compound; symmetry; functional; remark; formation energy [eV/atom]
NaLi2Lu3Rh3Sb3; Imm2, No. 44; SCAN; doubtful: it includes the strain energy of another functional's geometry; -0.86
Ca3Y3As2PS3; Cm; HSE06; -; -1.99
AgBO2; I-42d, No. 122; LDA; doubtful: it includes the strain energy of another functional's geometry; -1.71
CuGeAsS; R3m, No. 160; PBEsol; -; -0.22
BaRh2B2; I4/mmm, No. 139; r²SCAN; -; -0.58
Pd8Zn2Sb; C2/m, No. 12; PBEsol; -; -0.39
IrNi5; Amm2, No. 38; r²SCAN; -; 0.05
NbW; Cmmm, No. 65; HSE06; doubtful: it includes the strain energy of another functional's geometry; -0.04
SrSO2; Aea2; r²SCAN; -; -2.07
Ti2MoIr3Si3; Amm2, No. 38; PBEsol; -; -0.86
La2Cu5PdAl; Cm; PET-OMat-S (machine-learned potential); -; -0.29
alpha-TcCl3; -; MACE-MPA-0+D3(BJ) (machine-learned potential); -; -0.89